Computed values

When a freestanding HfO2 membrane with (100) faces and 8 cation layers, derived from the tetragonal P42/nmc polymorph (indexed on a 3.6 × 3.6 × 5.2 Å cell, at -1.5% biaxial strain, bare) is calculated with HSE06 on r2SCAN+rVV10 geometries (remark: not checked against measurements; the film left that phase as it relaxed, and what it became depends on the search; the k-mesh can miss a band edge), the IP (average of both sides) is 6.53 eV, the mean electron affinity of the two faces is 1.33 eV and the calculated band gap (counting any surface states) is 5.20 eV.
We ran one-shot HSE06 on r2SCAN+rVV10 orbitals and geometries on a free-standing (001) slab of antipolar orthorhombic (Pbca) ZrO2 with 6 cation layers (indexed on a 10.1 × 5.3 × 5.1 Å cell, bare) (remark: not checked against measurements; the k-mesh can miss a band edge) and found that its IP (average of both sides) is 7.73 eV, its mean electron affinity of the two faces is 2.66 eV and its calculated band gap (counting any surface states) is 5.08 eV.
When a freestanding Hf0.5Zr0.5O2 membrane with (001) faces and 6 cation layers, derived from the polar oIII polymorph (Pca2_1) (polar axis c, Hf and Zr in alternate planes, 1×2 cell, with 2 × (OH⁻ added on the positive face and H⁺ added on the negative face) per 53 Å² cell) is calculated with HSE06 on r2SCAN+rVV10 geometries (remark: not checked against measurements; sensitive to the arrangement of H; the k-mesh can miss a band edge), the IE (positive polar face) is 7.59 eV, the E_vac − E_VBM at the negative polar surface is 6.53 eV, the electron affinity χ of the positively poled surface is 2.43 eV, the electron affinity of the negative polar surface is 1.38 eV and the calculated band gap (counting any surface states) is 5.15 eV.